gaseous RuI2(CO)⁺, cation of: carbonyldiiodoruthenium | ωB97M-V//ωB97X-D3(BJ) (remark: a ground state's spin is unsure) | ground-state spin multiplicity 2
gaseous BaI⁻, anion of: barium monoiodide | ωB97M-V//ωB97X-D3(BJ) | ground-state spin multiplicity 1